Relaxed structures from a DFT study of V on Ir's site at the 1/2⟨110⟩ 60° dislocation in Ir (Fm-3m)

They can include metastable forms and reference structures, such as a clean host or a free molecule. Learned potentials proposed many of the starting structures, and made any amorphous part.

The defect in the dipole's cell (Ir629V), relaxed in PBEsol with the first 417 atoms held:
630
Lattice="41.2196 0 -0.6772 1.2199 26.5685 0.7014 0 0 8.1259" pbc="T T T"
Ir 34.02 0.874 -0.262
Ir 29.19 1.041 -0.292
Ir 24.336 1.26 -0.314
Ir 38.848 0.854 -0.192
Ir 35.643 3.057 -0.193
Ir 30.854 3.17 -0.224
Ir 26.027 3.374 -0.24
Ir 32.51 5.323 -0.163
Ir 27.737 5.492 -0.171
Ir 22.82 5.698 -0.175
Ir 40.429 3.069 -0.131
Ir 37.247 5.254 -0.142
Ir 24.94 7.872 -0.109
Ir 20.484 8.04 -0.073
Ir 26.536 10.019 -0.053
Ir 16.011 7.983 0.024
Ir 21.998 10.23 -0.01
Ir 23.564 12.403 0.025
Ir 17.475 10.246 0.074
Ir 19.005 12.484 0.07
Ir 15.953 14.682 0.139
Ir 20.551 14.695 0.09
Ir 22.118 16.889 0.12
Ir 12.946 10.178 0.213
Ir 14.444 12.432 0.158
Ir 11.351 14.57 0.23
Ir 23.715 19.074 0.159
Ir 25.382 21.24 0.206
Ir 11.497 7.925 0.259
Ir 9.859 12.287 0.304
Ir 27.056 23.379 0.269
Ir 28.732 25.497 0.338
Ir 23.893 25.694 0.313
Ir 8.376 9.992 0.387
Ir 5.27 12.09 0.448
Ir 6.76 14.384 0.36
Ir 2.274 7.549 0.544
Ir 6.922 7.704 0.468
Ir 3.773 9.811 0.503
Ir 2.463 0.949 0.604
Ir 3.997 3.19 0.607
Ir 0.762 5.301 0.563
Ir 5.506 5.436 0.586
Ir 7.292 1.122 0.678
Ir 8.803 3.365 0.669
Ir 10.305 5.602 0.677
Ir 12.145 1.304 0.775
Ir 17.028 1.386 0.948
Ir 13.699 3.519 0.879
Ir 21.9 1.357 1.022
Ir 18.641 3.585 1.041
Ir 36.431 0.846 1.119
Ir 31.609 0.943 1.074
Ir 26.766 1.15 1.052
Ir 33.252 3.097 1.143
Ir 28.447 3.265 1.122
Ir 23.597 3.489 1.104
Ir 15.245 5.711 1.092
Ir 38.034 3.048 1.187
Ir 34.88 5.274 1.2
Ir 39.614 5.263 1.228
Ir 30.131 5.398 1.186
Ir 25.317 5.599 1.183
Ir 20.22 5.746 1.175
Ir 27.206 7.746 1.238
Ir 18.258 8.008 1.315
Ir 22.705 7.995 1.259
Ir 24.265 10.141 1.319
Ir 2.131 25.277 1.271
Ir 19.733 10.259 1.379
Ir 21.284 12.469 1.398
Ir 22.851 14.649 1.43
Ir 5.482 23.209 1.39
Ir 6.988 25.452 1.382
Ir 13.752 7.978 1.495
Ir 15.216 10.219 1.49
Ir 16.726 12.467 1.462
Ir 13.652 14.636 1.533
Ir 18.251 14.704 1.465
Ir 24.428 16.827 1.468
Ir 15.171 16.891 1.512
Ir 19.802 16.921 1.481
Ir 12.038 19.034 1.535
Ir 16.707 19.131 1.51
Ir 21.382 19.122 1.511
Ir 8.789 21.141 1.481
Ir 13.537 21.285 1.504
Ir 18.272 21.353 1.531
Ir 10.291 23.387 1.456
Ir 15.081 23.522 1.514
Ir 11.82 25.629 1.454
Ir 12.154 12.372 1.579
Ir 9.054 14.484 1.645
Ir 10.546 16.768 1.584
Ir 7.398 18.868 1.626
Ir 23.007 21.306 1.554
Ir 24.653 23.467 1.613
Ir 19.867 23.557 1.579
Ir 16.652 25.742 1.564
Ir 21.483 25.749 1.647
Ir 9.222 7.81 1.74
Ir 10.664 10.097 1.656
Ir 7.565 12.187 1.735
Ir 5.95 16.577 1.71
Ir 26.309 25.604 1.682
Ir 6.079 9.893 1.807
Ir 0.049 0.886 1.904
Ir 1.602 3.119 1.934
Ir 3.131 5.362 1.928
Ir 4.603 7.618 1.871
Ir 4.875 1.031 1.997
Ir 6.399 3.274 1.99
Ir 7.892 5.521 1.958
Ir 9.719 1.218 2.072
Ir 11.224 3.461 2.081
Ir 14.583 1.353 2.225
Ir 19.468 1.397 2.347
Ir 16.165 3.555 2.34
Ir 12.782 5.647 2.277
Ir 34.02 0.874 2.447
Ir 29.19 1.041 2.416
Ir 24.336 1.26 2.395
Ir 21.138 3.581 2.435
Ir 38.848 0.854 2.517
Ir 35.643 3.057 2.515
Ir 30.854 3.17 2.485
Ir 26.027 3.374 2.469
Ir 32.51 5.323 2.546
Ir 27.737 5.492 2.538
Ir 17.706 5.741 2.507
Ir 22.82 5.698 2.534
Ir 40.429 3.069 2.577
Ir 37.247 5.254 2.567
Ir 24.94 7.872 2.6
Ir 20.484 8.04 2.636
Ir 16.011 7.983 2.732
Ir 26.536 10.019 2.656
Ir 21.998 10.23 2.698
Ir 23.564 12.403 2.733
Ir 4.559 25.355 2.693
Ir 17.475 10.246 2.783
Ir 19.005 12.484 2.778
Ir 15.953 14.682 2.848
Ir 20.551 14.695 2.799
Ir 17.486 16.921 2.847
Ir 22.118 16.889 2.828
Ir 6.395 21.055 2.807
Ir 11.166 21.22 2.848
Ir 7.888 23.301 2.78
Ir 12.688 23.464 2.837
Ir 9.407 25.544 2.772
Ir 12.946 10.178 2.922
Ir 14.444 12.432 2.867
Ir 11.351 14.57 2.938
Ir 12.857 16.839 2.896
Ir 9.711 18.96 2.923
Ir 14.371 19.093 2.871
Ir 19.045 19.142 2.863
Ir 23.715 19.074 2.867
Ir 25.382 21.24 2.915
Ir 15.905 21.333 2.87
Ir 20.639 21.343 2.898
Ir 17.475 23.554 2.904
Ir 14.233 25.7 2.857
Ir 11.497 7.925 2.968
Ir 9.859 12.287 3.013
Ir 8.244 16.68 2.993
Ir 27.056 23.379 2.977
Ir 22.258 23.529 2.953
Ir 28.732 25.497 3.046
Ir 23.893 25.694 3.022
Ir 19.07 25.762 2.969
Ir 8.376 9.992 3.096
Ir 6.76 14.384 3.069
Ir 6.922 7.704 3.177
Ir 3.773 9.811 3.212
Ir 5.27 12.09 3.156
Ir 2.463 0.949 3.312
Ir 3.997 3.19 3.316
Ir 0.762 5.301 3.272
Ir 5.506 5.436 3.295
Ir 2.274 7.549 3.253
Ir 7.292 1.122 3.386
Ir 8.803 3.365 3.377
Ir 10.305 5.602 3.386
Ir 12.145 1.304 3.484
Ir 13.699 3.519 3.587
Ir 17.028 1.386 3.657
Ir 21.9 1.357 3.731
Ir 18.641 3.585 3.749
Ir 36.431 0.846 3.828
Ir 31.609 0.943 3.783
Ir 26.766 1.15 3.761
Ir 28.447 3.265 3.831
Ir 23.597 3.489 3.813
Ir 15.245 5.711 3.801
Ir 38.034 3.048 3.895
Ir 33.252 3.097 3.852
Ir 34.88 5.274 3.908
Ir 39.614 5.263 3.937
Ir 30.131 5.398 3.894
Ir 25.317 5.599 3.892
Ir 20.22 5.746 3.883
Ir 27.206 7.746 3.947
Ir 18.258 8.008 4.023
Ir 22.705 7.995 3.968
Ir 24.265 10.141 4.028
Ir 2.131 25.277 3.98
Ir 19.733 10.259 4.088
Ir 21.284 12.469 4.106
Ir 22.851 14.649 4.139
Ir 5.482 23.209 4.098
Ir 6.988 25.452 4.091
Ir 13.752 7.978 4.203
Ir 15.216 10.219 4.199
Ir 16.726 12.467 4.17
Ir 13.652 14.636 4.241
Ir 18.251 14.704 4.174
Ir 24.428 16.827 4.177
Ir 15.171 16.891 4.221
Ir 19.802 16.921 4.19
Ir 12.038 19.034 4.244
Ir 16.707 19.132 4.218
Ir 21.382 19.122 4.219
Ir 8.789 21.141 4.19
Ir 13.537 21.285 4.213
Ir 18.272 21.353 4.239
Ir 10.291 23.387 4.164
Ir 15.081 23.522 4.222
Ir 11.82 25.629 4.163
Ir 12.154 12.372 4.288
Ir 10.546 16.768 4.292
Ir 7.398 18.868 4.335
Ir 23.007 21.306 4.263
Ir 24.653 23.467 4.322
Ir 19.867 23.557 4.287
Ir 16.652 25.742 4.273
Ir 9.222 7.81 4.449
Ir 10.664 10.097 4.365
Ir 7.565 12.187 4.444
Ir 9.054 14.484 4.353
Ir 5.95 16.577 4.419
Ir 26.309 25.604 4.39
Ir 21.483 25.749 4.355
Ir 6.079 9.893 4.516
Ir 0.049 0.886 4.613
Ir 1.602 3.119 4.642
Ir 3.131 5.362 4.637
Ir 4.603 7.618 4.579
Ir 4.875 1.031 4.705
Ir 6.399 3.274 4.699
Ir 7.892 5.521 4.667
Ir 9.719 1.218 4.78
Ir 11.224 3.461 4.79
Ir 14.583 1.353 4.933
Ir 16.165 3.555 5.048
Ir 12.782 5.647 4.985
Ir 29.19 1.041 5.125
Ir 24.336 1.26 5.103
Ir 19.468 1.397 5.056
Ir 21.138 3.581 5.144
Ir 34.02 0.874 5.156
Ir 38.848 0.854 5.226
Ir 35.643 3.057 5.224
Ir 30.854 3.17 5.194
Ir 26.027 3.374 5.178
Ir 27.737 5.492 5.246
Ir 17.706 5.741 5.216
Ir 22.82 5.698 5.243
Ir 40.429 3.069 5.286
Ir 32.51 5.323 5.254
Ir 37.247 5.254 5.275
Ir 24.94 7.872 5.308
Ir 20.484 8.04 5.344
Ir 16.011 7.983 5.441
Ir 26.536 10.019 5.365
Ir 21.998 10.23 5.407
Ir 23.564 12.403 5.442
Ir 4.559 25.355 5.402
Ir 17.475 10.246 5.492
Ir 19.005 12.484 5.487
Ir 20.551 14.695 5.508
Ir 22.118 16.889 5.537
Ir 6.395 21.055 5.516
Ir 7.888 23.301 5.489
Ir 12.688 23.464 5.546
Ir 9.407 25.544 5.481
Ir 12.946 10.178 5.63
Ir 14.444 12.432 5.576
Ir 11.351 14.57 5.647
Ir 15.953 14.682 5.556
Ir 12.857 16.839 5.605
Ir 17.486 16.921 5.556
Ir 9.711 18.96 5.631
Ir 14.371 19.093 5.58
Ir 19.045 19.142 5.572
Ir 23.715 19.074 5.576
Ir 11.166 21.22 5.557
Ir 25.382 21.24 5.623
Ir 15.905 21.333 5.579
Ir 20.639 21.343 5.607
Ir 17.475 23.554 5.613
Ir 14.233 25.7 5.565
Ir 11.497 7.925 5.676
Ir 9.859 12.287 5.722
Ir 8.244 16.68 5.702
Ir 27.056 23.379 5.686
Ir 22.258 23.529 5.662
Ir 23.893 25.694 5.73
Ir 19.07 25.762 5.678
Ir 8.376 9.992 5.804
Ir 6.76 14.384 5.778
Ir 28.732 25.497 5.755
Ir 6.922 7.704 5.885
Ir 3.773 9.811 5.921
Ir 5.27 12.09 5.865
Ir 2.463 0.949 6.021
Ir 3.997 3.19 6.024
Ir 0.762 5.301 5.981
Ir 5.506 5.436 6.003
Ir 2.274 7.549 5.961
Ir 7.292 1.122 6.095
Ir 8.803 3.365 6.086
Ir 10.305 5.602 6.094
Ir 12.145 1.304 6.192
Ir 13.699 3.519 6.296
Ir 17.028 1.386 6.366
Ir 21.9 1.357 6.439
Ir 36.431 0.846 6.537
Ir 31.609 0.943 6.492
Ir 26.766 1.15 6.47
Ir 28.447 3.265 6.539
Ir 23.597 3.489 6.521
Ir 18.641 3.585 6.458
Ir 15.245 5.711 6.509
Ir 38.034 3.048 6.604
Ir 33.252 3.097 6.561
Ir 34.88 5.274 6.617
Ir 39.614 5.263 6.645
Ir 30.131 5.398 6.603
Ir 25.317 5.599 6.6
Ir 20.22 5.746 6.592
Ir 27.206 7.746 6.655
Ir 18.258 8.008 6.732
Ir 22.705 7.995 6.677
Ir 24.265 10.141 6.737
Ir 2.131 25.277 6.689
Ir 19.733 10.259 6.796
Ir 21.284 12.469 6.815
Ir 22.851 14.649 6.848
Ir 5.482 23.209 6.807
Ir 6.988 25.452 6.799
Ir 13.752 7.978 6.912
Ir 15.216 10.219 6.908
Ir 16.726 12.467 6.879
Ir 18.251 14.704 6.882
Ir 24.428 16.827 6.886
Ir 15.171 16.891 6.929
Ir 19.802 16.921 6.899
Ir 16.707 19.132 6.927
Ir 21.382 19.122 6.928
Ir 8.789 21.141 6.899
Ir 13.537 21.285 6.922
Ir 18.272 21.353 6.948
Ir 10.291 23.387 6.873
Ir 15.081 23.522 6.931
Ir 11.82 25.629 6.871
Ir 12.154 12.372 6.997
Ir 13.652 14.636 6.95
Ir 10.546 16.768 7.001
Ir 7.398 18.868 7.043
Ir 12.038 19.034 6.952
Ir 23.007 21.306 6.971
Ir 24.653 23.467 7.03
Ir 19.867 23.557 6.996
Ir 16.652 25.742 6.982
Ir 10.664 10.097 7.074
Ir 9.054 14.484 7.062
Ir 5.95 16.577 7.128
Ir 26.309 25.604 7.099
Ir 21.483 25.749 7.064
Ir 9.222 7.81 7.158
Ir 6.079 9.893 7.224
Ir 7.565 12.187 7.153
Ir 0.049 0.886 7.322
Ir 3.131 5.362 7.346
Ir 4.603 7.618 7.288
Ir 4.875 1.031 7.414
Ir 1.602 3.119 7.351
Ir 6.399 3.274 7.407
Ir 7.892 5.521 7.376
Ir 9.719 1.218 7.489
Ir 11.224 3.461 7.498
Ir 14.583 1.353 7.642
Ir 12.782 5.647 7.694
Ir 19.468 1.397 7.765
Ir 16.165 3.555 7.757
Ir 21.138 3.581 7.852
Ir 17.706 5.741 7.925
Ir 4.559 25.355 8.11
Ir 6.395 21.055 8.225
Ir 7.888 23.301 8.198
Ir 9.407 25.544 8.19
Ir 12.857 16.839 8.313
Ir 17.486 16.921 8.265
Ir 9.711 18.96 8.34
Ir 14.371 19.093 8.289
Ir 19.045 19.142 8.28
Ir 11.166 21.22 8.266
Ir 15.905 21.333 8.287
Ir 20.639 21.343 8.316
Ir 12.688 23.464 8.254
Ir 17.475 23.554 8.321
Ir 14.233 25.7 8.274
Ir 8.244 16.68 8.411
Ir 22.258 23.529 8.371
Ir 19.07 25.762 8.387
Ir 34.148 7.501 -0.119
Ir 38.821 7.468 -0.115
Ir 29.503 7.643 -0.119
Ir 35.734 9.7 -0.085
Ir 40.366 9.703 -0.111
Ir 31.116 9.813 -0.072
Ir 37.29 11.91 -0.064
Ir 38.82 14.136 -0.053
Ir 40.336 16.38 -0.074
Ir 41.802 18.627 -0.055
Ir 32.689 11.976 -0.033
Ir 28.118 12.182 -0.007
Ir 34.276 14.18 0.004
Ir 29.711 14.35 0.037
V 35.825 16.384 0.034
Ir 25.146 14.571 0.064
Ir 31.29 16.507 0.081
Ir 26.728 16.74 0.107
Ir 32.862 18.648 0.14
Ir 37.315 18.552 0.088
Ir 28.341 18.902 0.157
Ir 35.224 20.864 0.218
Ir 30.18 21.047 0.21
Ir 40.235 20.881 0.267
Ir 36.832 23.013 0.338
Ir 31.901 23.156 0.285
Ir 3.663 16.477 0.446
Ir 38.463 25.213 0.426
Ir 33.596 25.279 0.364
Ir 2.169 14.212 0.517
Ir 41.779 23.072 0.462
Ir 0.669 11.954 0.553
Ir 36.483 7.47 1.238
Ir 41.158 7.497 1.235
Ir 31.819 7.558 1.234
Ir 33.422 9.737 1.277
Ir 38.05 9.683 1.258
Ir 28.818 9.904 1.289
Ir 34.994 11.933 1.307
Ir 39.586 11.918 1.266
Ir 30.4 12.073 1.335
Ir 36.537 14.158 1.317
Ir 41.098 14.164 1.258
Ir 38.058 16.35 1.321
Ir 3.973 20.985 1.346
Ir 25.841 12.299 1.363
Ir 31.986 14.24 1.375
Ir 27.431 14.465 1.405
Ir 33.581 16.396 1.388
Ir 29.014 16.631 1.45
Ir 39.548 18.616 1.399
Ir 35.083 18.547 1.454
Ir 30.62 18.781 1.506
Ir 26.037 19 1.513
Ir 32.647 20.933 1.565
Ir 37.771 20.852 1.58
Ir 27.771 21.151 1.564
Ir 29.473 23.273 1.63
Ir 34.345 23.047 1.657
Ir 39.315 23.039 1.736
Ir 36.027 25.219 1.743
Ir 31.162 25.384 1.703
Ir 4.464 14.287 1.795
Ir 40.908 25.24 1.843
Ir 1.461 9.748 1.895
Ir 2.971 12.012 1.86
Ir 1.383 16.411 1.886
Ir 2.838 18.654 1.852
Ir 1.477 20.937 2.418
Ir 34.148 7.5 2.59
Ir 38.821 7.471 2.595
Ir 29.502 7.641 2.589
Ir 35.733 9.695 2.623
Ir 40.366 9.704 2.597
Ir 31.114 9.81 2.636
Ir 37.293 11.897 2.648
Ir 40.342 16.379 2.639
Ir 32.695 11.986 2.675
Ir 28.118 12.181 2.702
Ir 38.815 14.137 2.661
Ir 34.268 14.163 2.712
Ir 29.71 14.348 2.744
Ir 35.825 16.349 2.699
Ir 41.804 18.63 2.654
Ir 3.046 23.114 2.667
Ir 25.146 14.571 2.773
Ir 31.281 16.511 2.795
Ir 26.73 16.74 2.818
Ir 37.297 18.58 2.796
Ir 32.863 18.643 2.851
Ir 28.34 18.903 2.866
Ir 35.241 20.88 2.934
Ir 30.179 21.047 2.918
Ir 40.235 20.879 2.977
Ir 36.841 23.025 3.048
Ir 31.9 23.155 2.994
Ir 5.105 18.754 3.079
Ir 38.465 25.215 3.133
Ir 33.596 25.278 3.073
Ir 2.17 14.211 3.225
Ir 3.66 16.477 3.157
Ir 41.777 23.073 3.17
Ir 0.67 11.953 3.261
Ir 36.483 7.469 3.947
Ir 41.159 7.497 3.943
Ir 31.819 7.558 3.943
Ir 33.421 9.738 3.985
Ir 38.049 9.688 3.967
Ir 28.818 9.905 3.998
Ir 34.994 11.931 4.018
Ir 39.591 11.916 3.974
Ir 30.401 12.073 4.043
Ir 36.542 14.133 4.049
Ir 41.1 14.158 3.964
Ir 25.841 12.3 4.071
Ir 31.989 14.244 4.085
Ir 27.431 14.466 4.114
Ir 33.563 16.404 4.118
Ir 38.071 16.356 4.053
Ir 39.541 18.611 4.105
Ir 3.972 20.984 4.055
Ir 29.019 16.63 4.16
Ir 35.082 18.565 4.178
Ir 30.619 18.786 4.215
Ir 26.036 19.001 4.222
Ir 32.649 20.936 4.274
Ir 37.765 20.857 4.29
Ir 27.771 21.152 4.273
Ir 29.472 23.273 4.339
Ir 34.351 23.046 4.366
Ir 39.314 23.041 4.445
Ir 31.16 25.385 4.411
Ir 4.465 14.287 4.503
Ir 36.027 25.219 4.452
Ir 1.461 9.748 4.604
Ir 2.971 12.011 4.569
Ir 1.379 16.411 4.596
Ir 2.839 18.653 4.56
Ir 40.907 25.241 4.552
Ir 1.476 20.937 5.126
Ir 34.148 7.5 5.299
Ir 38.82 7.472 5.301
Ir 29.502 7.641 5.297
Ir 35.733 9.694 5.333
Ir 40.366 9.703 5.307
Ir 31.115 9.81 5.344
Ir 37.294 11.894 5.347
Ir 40.344 16.379 5.337
Ir 32.694 11.987 5.388
Ir 28.117 12.181 5.41
Ir 38.817 14.139 5.365
Ir 34.267 14.165 5.424
Ir 41.802 18.632 5.363
Ir 3.046 23.114 5.376
Ir 29.709 14.348 5.454
Ir 25.146 14.571 5.481
Ir 35.817 16.36 5.487
Ir 31.283 16.509 5.495
Ir 26.73 16.74 5.523
Ir 37.297 18.584 5.512
Ir 32.867 18.64 5.551
Ir 28.34 18.903 5.574
Ir 35.232 20.875 5.633
Ir 30.181 21.047 5.627
Ir 40.234 20.883 5.684
Ir 31.901 23.155 5.701
Ir 5.105 18.754 5.788
Ir 36.835 23.024 5.756
Ir 38.462 25.213 5.843
Ir 33.596 25.279 5.781
Ir 2.169 14.211 5.934
Ir 3.66 16.477 5.861
Ir 41.778 23.073 5.879
Ir 0.67 11.953 5.972
Ir 36.483 7.47 6.656
Ir 41.158 7.497 6.652
Ir 31.819 7.558 6.651
Ir 33.422 9.738 6.692
Ir 38.05 9.683 6.678
Ir 28.818 9.905 6.707
Ir 34.995 11.934 6.728
Ir 39.586 11.918 6.684
Ir 41.098 14.164 6.673
Ir 30.399 12.073 6.751
Ir 25.841 12.299 6.78
Ir 31.987 14.24 6.796
Ir 36.538 14.151 6.768
Ir 27.431 14.465 6.823
Ir 38.052 16.361 6.784
Ir 39.547 18.619 6.812
Ir 3.973 20.984 6.763
Ir 33.579 16.4 6.854
Ir 29.014 16.631 6.87
Ir 35.083 18.542 6.916
Ir 30.621 18.781 6.921
Ir 26.037 19 6.931
Ir 32.648 20.933 6.981
Ir 37.762 20.854 6.998
Ir 27.772 21.152 6.981
Ir 29.473 23.273 7.048
Ir 34.346 23.048 7.075
Ir 31.161 25.385 7.12
Ir 4.464 14.287 7.212
Ir 39.314 23.039 7.154
Ir 36.027 25.219 7.162
Ir 1.46 9.748 7.312
Ir 2.971 12.012 7.278
Ir 1.383 16.412 7.306
Ir 2.838 18.653 7.269
Ir 40.907 25.24 7.261
Ir 1.476 20.935 7.835
Ir 3.046 23.114 8.084
Ir 5.104 18.754 8.496
